First-principles data

C2HgN2 (space group I-42d) (+1.5% shear strain between [110] and [001]) was studied in rev-vdW-DF2 (remark: doubtful: it relaxed to a cell whose proportions differ from the given one's by over 8%), where its hole eff. mass (directional harmonic avg.) equals 2.074 m_e, its energy relative to the unstrained structure equals 0.016 meV atom⁻¹ and its shear stress τ equals 0.057 GPa.
Within MACE-MPA-0 (machine-learned potential), Ir2PtNi (space group No. 123) is found to have a bulk modulus B0 of 314 GPa.
Within HSE, Pt12AlSi3 (space group P4/mmm) is found to have a calculated electronic band gap of 0.00 eV.
BaLa2PdO5 (space group P4/mbm) was studied in mTASK, where its median energy of optical transitions equals 9.004 eV.
Within TPSS, Ti2MoSi2 (space group No. 127) is found to have a calculated electronic band gap of 0.00 eV.
ReMn2Ga (space group No. 225) was studied in BEEF-vdW, where its average volume per atom equals 12.6 Å3/atom.
Within PBE+U, Fe4TiSnO8 (space group No. 119) is found to have a total magnetic moment per atom of 0.00 μB/atom.
CV2 (space group P-3m1) was studied in r²SCAN, where its mean carrier speed at the Fermi energy equals 2.375 10⁵ m/s.
Ca3Ag2AsP3 (space group No. 8) was studied in LAK, where its density of states within about 0.2 eV of the Fermi energy equals 0.457 states/eV per atom.
TiGaBr6 (space group No. 148) was studied in SevenNet-l3i5 (machine-learned potential), where its formation energy per atom equals -1.03 eV atom⁻¹.
Within r²SCAN, Ag3VS3Te (space group No. 160) is found to have a hole eff. mass (directional harmonic avg.) of 0.684 m_e, a shear modulus (VRH average) of 9.46 GPa, a Hill Young's modulus EH of 24.94 GPa, an elastic modulus C11 of 40.25 GPa and an elastic modulus C12 of 18.81 GPa.
Within r²SCAN, PbCdF4 (space group No. 123) (at 20 GPa) is found to have an electron effective mass of 0.44 m_e.
Within GGA-PBEsol, NiAs-type BaO (space group No. 194) (ε_biax = -1% in the (10-10) plane) (remark: doubtful: two programs disagree under PBEsol) is found to have a hole eff. mass (directional harmonic avg.) of 0.767 m_e.
Within GGA-PBEsol, In4GaAs5 (space group No. 82) (in the In4GaP5 lattice) is found to have a bulk modulus B0 of 93 GPa.
Ga2CrTeO8 (space group Cmmm) (-2.4% biaxial strain in the (001) plane) was studied in GGA-PBEsol (remark: doubtful: two programs disagree under PBEsol), where its energy relative to the unstrained structure equals 5.554 meV atom⁻¹.
Within PET-OMAD-S (machine-learned potential), MgPb3Se4 (space group No. 215) is found to have a lowest optical phonon frequency at Γ (imaginary shown as negative) of -25.24 cm-1.